Computed values

Formula	Symmetry	Case	Functional	Remark	Result
1T-VS2	-	vanadium-site Sb (Sb(V)), 1 out of 9	HISS	-	total spin magnetic moment of the cell 9 μ_B; maximum spin magnetic moment on a single atom 1.622 μ_B
Y4PtCu3	Pmm2	-	LDA	doubtful: it includes the strain energy of another functional's geometry	E_f -0.5 eV per atom
cubic YB6	Pm-3m	Y-site K (K(Y)), 1 out of 4	rev-vdW-DF2	-	density of electronic states g(E) within roughly 0.4 eV on either side of the Fermi level 0.088 states/eV per atom
tetragonal BaMgBiF	P4/nmm	-	r2SCAN+D3(BJ)-ATM	-	directionally averaged hole effective mass (harmonic mean) 0.396 m0
tetragonal VRuIr6	P4/mmm	neutral Ir antisite on the Ru site (Ir(Ru)), 32-atom simulation cell	HSE06	-	density of electronic states g(E) within roughly 0.4 eV on either side of the Fermi level 0.638 states/eV per atom
SrAuP	I41md	(100) surface, 10.7 Å film	HSE06	-	calculated E_g 0.0 eV
monoclinic Ge3Se4	C2/m	(110)-oriented surface, 14.3 Å thick layer	PBEsol+D3	-	work function φ 5.0 eV
Ba4GeBr4	C2/m	-	HSE06	-	length of lattice vector a 16.30 Å; b-axis lattice constant 4.845 Å; unit-cell edge length c 11.81 Å; ρ_calc 3.906 g/cm^3; average distance from each atom to its closest neighbor 3.275 Å; cell angle beta (conventional cell) 120.8 °
tetragonal HfMn2P2	I4/mmm	(100)-oriented surface, 7.6 Å thick layer	TM	doubtful: it includes the strain energy of another functional's geometry	specific surface energy 2.8 J/m²
BaCaZnAs2	Cmc21	(110) surface, 8.4 Å film	HSE06	doubtful: it includes the strain energy of another functional's geometry	specific surface energy 0.8 J/m²
tetragonal AlGaTeSe4	I-4	-	PBEsol	-	⟨ε_∞⟩ 10.21; mean long-wavelength refractive index 3.196
Ca2AuGa	Amm2	(010) surface, 8.2 Å film	TM	doubtful: it includes the strain energy of another functional's geometry	specific surface energy 0.9 J/m²